DFT results

Task: estimate the PET-OMat-S (machine-learned potential) result for CsY2TlTe4 (P-6m2).
Answer: average volume per atom 37.6 Å3/atom

Task: estimate the PET-OMat-S (machine-learned potential) result for Co4ZnIn3 (P4/mmm).
Answer: average volume per atom 14.4 Å3/atom